Simulation summary

Crystal; Symmetry; Case; Functional; Remark; Result
Zn7S3Te4; Imm2, orthorhombic; -; MACE-MPA-0 (machine-learned potential); -; volume per atom 25 Å3/atom
MgHg3S2Te2; R3m, rhombohedral; (0001) plane strained biaxially by -2%; PBEsol; without LO-TO splitting; highest Γ-point phonon frequency 285 cm^-1